At the r²SCAN level, La3Ni2Ga4 [No. 12] shows a ⟨q_Bader⟩(La) of 1.39 e, a ⟨q_Bader⟩(Ni) of -0.79 e and a ⟨q_Bader⟩(Ga) of -0.65 e.
According to r²SCAN, Cs2CeZnO4 [No. 82] has a ⟨q_Bader⟩(Cs) of 0.83 e, a ⟨q_Bader⟩(Ce) of 2.21 e, a ⟨q_Bader⟩(Zn) of 1.28 e and a ⟨q_Bader⟩(O) of -1.29 e.